Simulation summary

Crystal & System & Functional & Sphere-integrated magnetic moment on the Cl after 10.13 fs [Bohr magnetons] & Sphere-integrated magnetic moment on the Cl after 22.36 fs [Bohr magnetons] & Sphere-integrated magnetic moment on the Cl after 35.56 fs [Bohr magnetons] & Sphere-integrated magnetic moment on the Cl after 53.16 fs [Bohr magnetons] & Sphere-integrated magnetic moment on the Cl after 77.36 fs [Bohr magnetons] \\
\hline
H-terminated Si$_{0.5}$Ge$_{0.5}$(100)-(2×1), one H per dimer atom, with Cl replacing H at 3.3 nm⁻² & recoil ejection of Cl from the surface, outward normal impulse on an outermost chlorine atom bound to 1 surface silicon atom, recoil energy 5.075 eV, one trajectory in a 1.22 nm² simulation cell at 0 K & r²SCAN molecular dynamics & 0.00 & 0.00 & 0.00 & 0.00 & 0.44 \\